Calculated properties

Formula	Symmetry	Case	Theory	Remark	Result
Ti2Ni2InSb	I-42d, tetragonal	-	GGA-PBEsol	doubtful	electron effective mass m* 0.70 m₀
KTlCu4Nb2S8	Pm, monoclinic	-	r²SCAN+SOC	-	ΔHf -0.88 eV/atom
Nb2Ni3RhAl6	I4mm, tetragonal	-	r²SCAN	-	lowest zone-center optical phonon frequency (negative if imaginary) 127.9 1/cm
Cu2CdSiS2Te2	C2, monoclinic	-1% uniaxial strain along [001]	BEEF-vdW	-	theoretical band gap Eg 0.57 eV
ordered Cd0.5Zn0.5Te	Pmm2, orthorhombic	-1% biaxial strain in the (001) plane	HSE	-	lowest zone-center optical phonon frequency (negative if imaginary) 28.99 1/cm
Ba2HfS4	I4/mmm	-0.75% biaxial strain in the (001) plane	r²SCAN	without LO-TO splitting	highest Γ-point phonon frequency 375 1/cm
Mg2Pb2SnS5	R3m, rhombohedral	+2.4% uniaxial strain along [0001], other dimensions held	MACE-MPA-0 (machine-learned potential)	-	lowest zone-center optical phonon frequency (negative if imaginary) 26.91 1/cm
PtAsO2F6	Cmmm, orthorhombic	-	r²SCAN+D3(BJ)	-	electronic DOS in a window of about ±0.2 eV centered on the Fermi energy 0.386 states/eV per atom; spin polarization near EF -91.42 %; largest atomic spin magnetic moment 0.348 Bohr magnetons
CuGaSeS	Cc, monoclinic	-	r²SCAN	-	G_Hill 35.62 GPa; E_VRH 92.63 GPa; ω_max(Γ) of the simulation cell 340.1 1/cm; enthalpy of mixing ΔH_mix from the I-42d end members CuGaSe2 and CuGaS2 5.047 meV/atom; Poisson's ratio νH in the Hill approximation 0.300; polycrystalline P-wave velocity 4.979 km s⁻¹
Sc2TiS4	Cmmm, orthorhombic	-	GGA-PBEsol	-	ΔHf -1.86 eV/atom
cubic antiperovskite K3OI	-	-	r²SCAN	without LO-TO splitting	highest Γ-point phonon frequency 219 1/cm
ordered MgS0.4Te0.6	I-4m2, tetragonal	+1.8% shear strain between [110] and [001]	HSE12	-	theoretical direct gap Eg,dir 3.413 eV